According to PBEsol, Pb2FeN2 (space group I4/mmm, no. 139) (remark: not the ground state) has a formation energy of 0.6 eV/atom.
According to r2SCAN+D4, ordered Mg0.5Cd0.25Zn0.25O (space group P4mm, no. 99) (remark: doubtful: it includes the strain energy of another functional's geometry) has a formation energy of -2.2 eV/atom.